Computed values

| Crystal | System | Method | Remark | Result |
|---|---|---|---|---|
| near-interface C dangling bond with three Si back-bonds at SiO2 on both polar faces of 4H-SiC, in model 4 | 0.8 Å into the 4H-SiC from interface 2, the C face, (000-1), of 4H-SiC against SiO2, total charge 0, reaction: C• + H2 → C-H + H | r²SCAN + transition-state theory with a kT/h prefactor | one path at one site in one model; the same calculation in HSE06 missed its lab check | log10(k_forward [s⁻¹]), ZPE included, at 125 °C 9.3; log10(k_forward [s⁻¹]), ZPE included, at 400 °C 11.0; log10(k_rev/s⁻¹) with zero-point energy correction at 125 °C 10.3; log10(k_rev/s⁻¹) with zero-point energy correction at 400 °C 11.6 |
| bare Cu(100) surface | ordered monolayer of the phosphonic acid C8H19O3P (R-PO(OH)2 → RPO3* + H2, R = octyl), 4.51 molecules per nm², 2 per cell | optB88-vdW on rev-vdW-DF2 geometries | this kind of calculation missed its lab check; such changes were mostly too negative; noisy by about 0.05 eV | overlayer-induced change in work function ΔW 0.03 eV |